DFT results

* BaSrCo3O5 [Imm2]: OFR2 (remark: doubtful: it includes the strain energy of another functional's geometry) Sr₂Co₃O₅–Ba₂Co₃O₅ mixing energy (Immm endmembers as reference) 12.10 meV/atom